DFT results

gaseous AsH(OiPr)2 (name: diisopropoxyarsine) was studied in ωB97X-D3(BJ), where its net atomic charge of arsenic in the Hirshfeld scheme equals 0.33 e, its charge from Hirshfeld population analysis on the lone H bound to the central As equals -0.03 e and its Hirshfeld charge on each isopropoxo ligand equals -0.15 e.